Calculated properties

Crystal, Space group, System, Functional, Remark, Result
gaseous Mo(NMe2), -, name: (dimethylamido)molybdenum, binary-encounter-Bethe (BEB) theory on G0W0 levels//ωB97X-D3(BJ), not checked against measurements, total electron-impact ionization cross section at 8 eV 0.408 Å²; total electron-impact ionization cross section at 10 eV 1.75 Å²; total electron-impact ionization cross section at 12 eV 3.15 Å²; total electron-impact ionization cross section at 15 eV 5.25 Å²; total electron-impact ionization cross section at 20 eV 8.74 Å²; total electron-impact ionization cross section at 30 eV 13.1 Å²
AlAs(110) (clean surface), -, "reaction As(CH3)3(g) → As(CH3)2* + CH3* (dissociative adsorption; As(CH3)2 goes to the As atom and CH3 to the Al atom) at two bonded surface atoms (bare Al and bare As), 1.36 nm² surface cell", r2SCAN+rVV10, -, length of the new As-As bond in the product 2.46 Å; length of the newly formed C–Al bond in the product 1.96 Å
monoclinic HfO₂(1̄11) hydroxylated with 2.3 nm⁻² terminal OH and 2.3 nm⁻² bridging OH, -, "one impact of a neutral 25 eV Ar atom, incident along the surface normal, on a trajectory passing 0.89 Å from the O atom 1.8 Å below the top and 1.97 Å from the O atom 1.3 Å below the top, substrate at 0 K, depth measured down from the topmost host atom, negative above it", r2SCAN molecular dynamics, "one trajectory, not a mean", nearest-neighbor distance of the projectile at t = 37.8 fs 1.87 Å; nearest-neighbor distance of the projectile at t = 52.5 fs 2.06 Å; nearest-neighbor distance of the projectile at t = 94.5 fs 2.56 Å; nearest-neighbor distance of the projectile at t = 111 fs 2.39 Å; nearest-neighbor distance of the projectile at t = 127.5 fs 2.78 Å; nearest-neighbor distance of the projectile at t = 160.5 fs 3.78 Å
a-In-Ga-O (cation ratio In:Ga = 1:1), -, "Ga atom (bonded to 5 O; 3.74 Å from the defect) at an O vacancy with one H 3.2 Å away (charge -1; as H on metal; the missing O was bonded to 3 In and 1 Ga; the metals nearest to the vacant site are Ga at 1.7 Å, In at 1.8 Å, In at 2.5 Å, Ga at 3.6 Å and Ga at 3.7 Å)", r2SCAN, "such values missed their lab check; a learned potential made the glass; metals trap two of the electrons, and in HSE06 such forms are almost never as stable as charge +1", gallium-71 quadrupolar coupling C_Q 12.7 MHz; asymmetry ηQ of the quadrupole coupling tensor 0.57
a-Ga-Zn-O (cation ratio Ga:Zn = 1:5), -, "O atom (bonded to 1 Ga and 3 Zn; 2.90 Å from the defect) at an O vacancy (charge +2; the missing O was bonded to 2 Ga and 1 Zn; nearest metals Ga at 1.9 Å, Zn at 2.2 Å, Zn at 3.3 Å, Zn at 3.5 Å and Zn at 3.5 Å)", r2SCAN, "not checked against measurements; a learned potential made the glass; includes a lasting rearrangement of the glass; without the cell's charged background, about 0.2 eV higher per unit of positive charge; with the core hole its sign may differ", initial-state O 1s core-level binding energy shift relative to the O average in the defect-free film 0.67 eV; initial-state O 1s core-level binding energy shift relative to the same atom in the defect-free structure 0.42 eV
Pd2Si, P-62m, "Cu migration by the vacancy mechanism, on Pd's site, paired with a vacancy of Pd", PBEsol on r2SCAN geometries, not checked against measurements, "vacancy–solute binding energy, positive for attraction 0.06 eV"
cubic ZnS (F-43m) with a 3.12% Cl fraction on the S sublattice (8.0×10²⁰ cm⁻³), -, "periodic neutral impurities, r2SCAN lattice of the undoped host, spin-orbit coupling neglected", TASK on r2SCAN geometries, not checked against measurements, "penetration of the Fermi level into the rigid conduction band of the undoped host filled with as many electrons 0.859 eV; electronic density of states at EF from the undoped band structure, rigidly filled with the same number of conduction electrons 4.5e+21 per eV per cm³"
"one CO molecule on suspended monolayer 1H-MoS₂ with a single-ring hole, three Mo and three S columns in top view removed", -, physisorbed, r2SCAN+rVV10, the molecule can also react with the sheet, "shortest O(molecule)–S(sheet) distance 3.47 Å; O-C bond distance in the molecule 1.136 Å; largest sheet-atom displacement 0.02 Å; total magnetic moment 0.00 Bohr magnetons; magnitude of the strongest oppositely oriented atomic moment, PAW-sphere integration 0.27 Bohr magnetons; magnitude of the largest atomic moment in its PAW sphere 0.44 Bohr magnetons"
cobalt monoaluminide, "Pm3̄m, #221", "under (110)[001] shear, all other stress components relaxed", r2SCAN, "run without spin, though a magnetic state lies lower at the highest stress", strain normal to the shear plane at 21% shear strain 4.8 %; strain normal to the shear plane at 24.5% shear strain 6.2 %; strain normal to the shear plane at 28% shear strain 7.6 %; strain normal to the shear plane at 31.5% shear strain 9.0 %; strain normal to the shear plane at 35% shear strain 10.4 %
a-Si₃N₄ with 4.3 NH₂/nm² and 4.3 NH/nm², -, "etch step (*N)3Si(NH2) + HF(g) + NH3(g) → (*N)2SiF(NH2) + *NH + NH3(g) (HF breaking the Si-N back bond, with NH3 as the proton's relay), scission of the 1.79 Å bond at the Si with starting Si-N bonds of 1.73, 1.73, 1.79 and 1.79 Å, in-plane cell area 1.16 nm²", HSE06-D3(BJ)//r2SCAN+rVV10, "r2SCAN+rVV10 missed its lab check on barriers; a higher saddle may lie on the way; a lower path may exist; its edge-sharing tetrahedra may be unusually reactive; one patch of a glass that a learned potential made; one site of one small amorphous model; other bonds change too; the product has a lower form; the saddle covers only a later part of the step; the saddle covers only part of the step; the surface is metastable, as it has a lower form", activation energy Ea of the reverse reaction from an intermediate 0.65 eV
the gas-phase abstraction SiH2I2 + GeH3 → SiH2I + GeH3I, -, -, CCSD(T)//ωB97X-D3(BJ), "the same calculation in ωB97M-V missed its lab check on activation energies; its basis overbinds saddles with such heavy atoms, so the barrier is probably too low", "Δ‡H at 298 K (doublet PES, referenced to separated reactants) 23.5 kJ/mol"
clean surface of Al₂O₃ in the amorphous phase, -, "O atom (bonded to H and C, and to Al of the surface) of intact adsorbed EtOH, surface coverage 0.90 nm⁻²", PBEsol ΔSCF on r2SCAN+rVV10 geometries, "one small patch, and a learned potential made the glass; at best metastable, as a reacted form is lower", "O 1s BE (vs. E_vac of the adsorbate-free surface, one-point calibration to experiment) 540.48 eV; oxygen 1s core-electron binding energy shift (ΔCEBE) from the same level in the substrate 3.59 eV"